* bare cubic TaN(100), distorted, reaction Ru(C6H6)(chd) → C12H13Ru* + H* (by C-H scission, on the surface's metal atoms; Ru(C6H6)(chd) = (benzene)(1,3-cyclohexadiene)ruthenium), 1.54 nm² cell: r²SCAN+rVV10 (remark: this method missed its lab check on barriers; a higher saddle may lie on the way; a lower path may exist; a structure isn't fully relaxed; the ideal slab's distortion is peculiar to this cell) saddle-point energy relative to the isolated reactants -1.56 eV
* amorphous MoO3 with 4.1 OH per nm² (a model of molybdenum's native oxide), carrying the product of O-H* + Ru(tmm)(CO)3 → O-Ru(CO)3(tmm·H)*, reaction Ru(CO)3(tmm·H)* + H2 → Ru(CO)2(tmm·H)(H2)* + CO, 1.46 nm² surface unit cell, gas-phase pressure of 10 Pa: transition-state theory on optB88-vdW//r²SCAN+rVV10 (remark: not checked against measurements; one patch of a glass that a learned potential made; with estimated vibrations) −kB d ln k_des/d(1/T) of the gaseous product at 250 °C 0.27 eV, decadic logarithm of the rate constant for release of the gaseous product from the surface in s⁻¹ at 250 °C 11.1